DFT results

crystal; symmetry; system; theory; result; lab value
TcCl2F2; I-42m; -; DFT (r2SCAN); FM stabilisation energy against the most favourable competing order -63 meV per magnetic atom; -
cavoite (CaV3O7); -; -; r2SCAN+U; "density 3.53 g/cm^3; decomposition energy (negative if stable) -1 meV per atom"; -
YCoSn; Pnma; -; DFT (PBEsol); mean atomic volume 19 Å3/atom; -
thallium pyrovanadate; P-3m1; -; r2SCAN+rVV10; ΔH_f -1.9 eV/atom; -
Zr2BeN; Cmcm; -; DFT (r2SCAN); compression modulus 166 GPa; -
vanadium(III) oxyfluoride; P2_1/m; -; r2SCAN+rVV10; net magnetic moment μ 0.7 μB per atom; -
SrHfN2; P4/nmm; -; DFT (r2SCAN); calculated smallest valence-to-conduction band separation at the same k-point 1.97 eV; -
CuAuI2; C2/m; -; r2SCAN+rVV10; mean atomic volume 29 Å3/atom; -
boric oxide; Cmcm; NSP calculation; r2SCAN+rVV10; "modulus of elasticity in shear 47.3 GPa; modulus of elasticity in tension 113 GPa"; "B2O3 (amorphous): Young's modulus 17 GPa; B2O3 (amorphous, glass): shear modulus 6.7 GPa (ultrasonic)"
YbSb2O4Cl; P4/mmm; -; DFT (r2SCAN); ΔH_f -2.1 eV/atom; -
EuIrAl2; Cmcm; -; DFT (r2SCAN); net magnetic moment μ 0.0 μB per atom; -
LiBeN; P21/c; -; AFQMC on cohesion (with the RPA's size correction); "E_coh (AFQMC) 4.33 eV/atom; ratio of the correlation contribution to the total cohesive energy 33 %"; -
LaNi2B3; C2/m; -; DFT (PBE); net magnetic moment μ 0.0 μB per atom; -
Mn11SiO24; Pmmm; -; r2SCAN+U; mean atomic volume 9 Å3/atom; -
LiGaGeSe4; I-4; -; hybrid DFT (HSE06); calculated smallest valence-to-conduction band separation at the same k-point 2.93 eV; -
W6Ni3Si4; C2/m; -; DFT (r2SCAN); "density 13.72 g/cm^3; decomposition energy (negative if stable) 53 meV per atom; cohesive energy E_c 6.46 eV/atom; electronic density of states at the Fermi level N(E_F) 0.54 per eV per atom"; -
SbB3O6; C2; -; r2SCAN+rVV10; calculated smallest valence-to-conduction band separation at the same k-point 4.88 eV; -
KAcF4; Pmn2_1; -; DFT (r2SCAN); net magnetic moment μ 0.0 μB per atom; -
V3Re5; Cmmm; -; DFT (PBE); ΔH_f -0.2 eV/atom; -
KLiPO3F; P6_3; -; hybrid DFT (HSE06); calculated E_gap 6.6 eV; -
BaHfTe3; Pnma; -; HSEsol; ΔH_f -1.4 eV/atom; -
Cu2Mn2O5; C2/m; -; DFT (r2SCAN); mean atomic volume 13 Å3/atom; -
Cu3Au2O6; C2; -; DFT (r2SCAN); ΔH_f -0.4 eV/atom; -
K3Au(N3)2; P-3m1; gap: HSE06, wavelength: 589, thickness: 500; an independent-particle absorption spectrum (r2SCAN+rVV10, shifted to HSE06's gap); "calculated blueshift of the optical absorption onset from the electronic band gap 0.19 eV; polarization anisotropy of the absorption onset 1.02 eV; linear absorption coefficient at a wavelength of 589 nm 0.00 per μm; theoretical maximum solar cell efficiency for a film 500 nm thick 4.1 %; refractive index n (λ = 589 nm) 2.00; Δn(589 nm) 0.347"; -